crystal	symmetry	method	result
Al2RaSb2O7	R32	DFT (r2SCAN)	distance between the nearest aluminum and oxygen atoms 1.71 angstrom; distance between the nearest antimony and oxygen atoms 1.95 angstrom; distance between the nearest radium and oxygen atoms 2.88 angstrom
AlMgY	P6_3/mmc	DFT (r2SCAN)	distance between the nearest yttrium and aluminum atoms 2.93 angstrom; first-neighbor distance r(Mg–Mg) 3.09 angstrom
AcLaS4	Cm	r²SCAN+rVV10	first-neighbor distance r(S–S) 2.12 angstrom; distance between the nearest lanthanum and sulfur atoms 2.86 angstrom; distance between the nearest actinium and sulfur atoms 2.93 angstrom
Ga2AgRbBr8	P-3	r²SCAN+rVV10	distance between the nearest gallium and bromine atoms 2.33 angstrom; distance between the nearest silver and bromine atoms 2.84 angstrom; distance between the nearest rubidium and bromine atoms 3.84 angstrom